Calculated properties

Formula & Theory & Remark & Result \\
\hline
orthorhombic NiGe(001)/hexagonal MoSe$_{2}$(0001) interface & r2SCAN+rVV10 & this method failed a lab check: work of separation & work of separation per unit area 0.467 J/m^2 \\
zinc-blende BeTe(110)/marcasite-type OsSb$_{2}$(110) interface & r2SCAN+rVV10 & - & work of separation per unit area 0.503 J/m^2; shortest distance across the interface 2.51 Å; interfacial dipole 0.443 eV \\
orthorhombic Hf$_{3}$AlN(010)/hexagonal Hf$_{5}$Ge$_{3}$(10$\bar{1}$0) interface, lattice match 2 & r2SCAN+rVV10 & - & work of separation per unit area 4.13 J/m^2; shortest distance across the interface 2.83 Å; ΔΦ (Hf$_{3}$AlN relative to Hf$_{5}$Ge$_{3}$) 0.527 eV \\
Pnma SrRuO3(010) on C2/c Ba2ZnO3(001) & r2SCAN+rVV10 & this method failed a lab check: work of separation & work of separation per unit area 2.64 J/m^2 \\
P-62m Pd2Si(11-21) on P-6m2 WC(11-20) & r2SCAN+rVV10 & - & work of separation per unit area 3.51 J/m^2; shortest distance across the interface 1.88 Å; ΔΦ (Pd$_{2}$Si relative to WC) 0.239 eV \\
Im-3m Mo(110) on C2/m Lu2Si2O7(110) & r2SCAN+rVV10 & this method failed a lab check: work of separation & work of separation per unit area 1.24 J/m^2 \\
α-MoGe$_{2}$(100)/orthorhombic NbB(001) interface & r2SCAN+rVV10 & - & work of separation per unit area 3.93 J/m^2; shortest distance across the interface 2.19 Å; ΔΦ (MoGe$_{2}$ relative to NbB) 1.46 eV \\
Ta(110) on NaF(001) (rock salt structure) & r2SCAN+rVV10 & this method failed a lab check: a work of adhesion's change between two substrates & interface separation energy 0.420 J/m^2; W$_{adh}$ (upper limit 2 × metal surface energy) 0.425 J/m^2; Young–Dupré contact angle 148 deg \\
Pt$_{2}$SbTe$_{2}$ bilayer & r2SCAN+rVV10 & this method failed a lab check: work of separation & separation energy per unit area 0.563 J/m^2 \\
cubic MgRh$_{2}$O$_{4}$(110)/anti-bixbyite Mg$_{3}$P$_{2}$(110) interface & r2SCAN+rVV10 & - & work of separation per unit area 3.08 J/m^2; shortest distance across the interface 1.97 Å; interfacial dipole 0.0168 eV \\
c-BN(110)/trigonal CaO$_{2}$H$_{2}$(0001) interface & r2SCAN+rVV10 & - & work of separation per unit area 0.350 J/m^2; shortest distance across the interface 1.96 Å; interfacial dipole 0.563 eV \\
MoNCl$_{3}$ bilayer & r2SCAN+rVV10 & - & separation energy per unit area 0.158 J/m^2; interlayer shear force constant per unit area 7.93 GPa/nm; interlayer gap between outermost atomic planes 0.734 Å \\
chalcopyrite MgGeAs$_{2}$(110)/tetragonal BaTiO$_{3}$(110) interface & r2SCAN+rVV10 & - & work of separation per unit area 1.20 J/m^2; shortest distance across the interface 1.89 Å; interfacial dipole 1.64 eV \\
orthorhombic SrZrO$_{3}$(001)/orthorhombic BaZnF$_{4}$(010) interface & r2SCAN+rVV10 & - & work of separation per unit area 1.01 J/m^2; shortest distance across the interface 2.42 Å; interfacial dipole -0.206 eV \\
I4/mmm Ba2ZnN2(001) on P42/mnm SnO2(110), fit 2 & r2SCAN+rVV10 & - & work of separation per unit area 1.28 J/m^2; shortest distance across the interface 2.66 Å; interfacial dipole -4.08 eV \\
orthorhombic PtSi(101)/InSe(0001) [P$\bar{6}$m2] interface & r2SCAN+rVV10 & this method failed a lab check: work of separation & work of separation per unit area 0.432 J/m^2 \\
Cu(001) bonded to LaInO$_{3}$(100) (orthorhombic perovskite type) & r2SCAN+rVV10 & this method failed a lab check: a work of adhesion's change between two substrates & interface separation energy 1.48 J/m^2; W$_{adh}$ (upper limit 2 × metal surface energy) 1.48 J/m^2; Young–Dupré contact angle 105 deg \\
fcc Au(100)/orthorhombic TlF$_{3}$(010) interface & r2SCAN+rVV10 & this method failed a lab check: work of separation & work of separation per unit area 0.860 J/m^2 \\
R-3m Pt2Te3(0001) on Fm-3m Au(111) & r2SCAN+rVV10 & - & work of separation per unit area 1.02 J/m^2; shortest distance across the interface 2.74 Å; ΔΦ (Pt$_{2}$Te$_{3}$ relative to Au) -0.589 eV \\
benitoite-type BaTiSi$_{3}$O$_{9}$(11$\bar{2}$0)/orthorhombic SiSe$_{2}$(100) interface & r2SCAN+rVV10 & - & work of separation per unit area 0.269 J/m^2; shortest distance across the interface 2.77 Å; interfacial dipole 0.499 eV \\
Sb(0001) bonded to Sc$_{2}$O$_{3}$(110) (bixbyite type) & r2SCAN+rVV10 & this method failed a lab check: a work of adhesion's change between two substrates & interface separation energy 0.480 J/m^2; W$_{adh}$ (upper limit 2 × metal surface energy) 0.479 J/m^2; Young–Dupré contact angle 53.5 deg \\
cubic Li$_{2}$Te(110)/tetragonal SnO$_{2}$(110) interface, lattice match 4 & r2SCAN+rVV10 & - & work of separation per unit area 1.39 J/m^2; shortest distance across the interface 1.94 Å; interfacial dipole -1.24 eV \\
tetragonal MgH$_{2}$(100)/TiO$_{2}$(100) [P4$_{2}$/mnm] interface, lattice match 2 & r2SCAN+rVV10 & - & work of separation per unit area 1.94 J/m^2; shortest distance across the interface 1.93 Å; interfacial dipole -0.339 eV \\
rhombohedral Bi(0001)/L21 Co$_{2}$FeAl(111) interface & r2SCAN+rVV10 & - & work of separation per unit area 1.78 J/m^2; shortest distance across the interface 2.62 Å; ΔΦ (Bi relative to Co$_{2}$FeAl) 0.239 eV \\
fcc Cu(110)/monoclinic YNbO$_{4}$(010) interface & r2SCAN+rVV10 & this method failed a lab check: work of separation & work of separation per unit area 0.935 J/m^2 \\
Pm-3m Cu3Au(100) on Cmce Bi2TeO6(010) & r2SCAN+rVV10 & this method failed a lab check: work of separation & work of separation per unit area 1.83 J/m^2 \\
F-43m AlAs(110) on C2/m Sb2AsS2(20-1) & r2SCAN+rVV10 & - & work of separation per unit area 0.427 J/m^2; shortest distance across the interface 2.31 Å; interfacial dipole 0.789 eV \\
rhombohedral RbNdS$_{2}$(10$\bar{1}$4)/cubic Li$_{2}$Te(110) interface & r2SCAN+rVV10 & - & work of separation per unit area 0.541 J/m^2; shortest distance across the interface 2.48 Å; interfacial dipole -1.29 eV \\
chalcopyrite MgGeP$_{2}$(110)/tetragonal HgCdTe$_{2}$(001) [zincblende (100)] interface & r2SCAN+rVV10 & - & work of separation per unit area 0.389 J/m^2; shortest distance across the interface 2.48 Å; interfacial dipole 0.143 eV \\
cubic TiRu(110)/fcc Cu(110) interface, lattice match 2 & r2SCAN+rVV10 & - & work of separation per unit area 3.87 J/m^2; shortest distance across the interface 2.50 Å; ΔΦ (TiRu relative to Cu) 0.0382 eV \\
spinel Mg$_{2}$GeO$_{4}$(111)/cubic Rb$_{2}$Te(111) interface & r2SCAN+rVV10 & - & work of separation per unit area 0.937 J/m^2; shortest distance across the interface 2.64 Å; interfacial dipole 2.16 eV \\
cubic TiCoSb(110)/tetragonal CuGaS$_{2}$(110) interface & r2SCAN+rVV10 & - & work of separation per unit area 1.61 J/m^2; shortest distance across the interface 2.28 Å; interfacial dipole -0.904 eV \\